Computed values

We ran r2SCAN+D3(BJ) on C20H12F2N4O4 in Cc (remark: doubtful: the cells may differ in a second way, such as a distortion that only some of them made, so their differences needn't come from the stated change) and found that its hole mass (harmonic mean over directions) is 8.102 m_e. When MnGeBr4 in C2/m is calculated with HSE06, the calculated band gap is 3.39 eV. We ran PBEsol on CrB-type tantalum monoboride (biaxial ε_∥ = +0.5%, (001) plane) and found that its calculated band gap is 0.00 eV. Experimentally, unstrained TaB (Cmcm) has a band gap of 0 eV (a metal, no gap). We ran r2SCAN on Pb2FeMoO6 in Fm-3m (with the lattice vectors of Ba2FeMoO6) and found that its density of states within about 0.2 eV of the Fermi level is 0.205 states/eV per atom, its spin polarisation near the Fermi level is -100 % and its largest spin moment on one atom is 3.941 μB.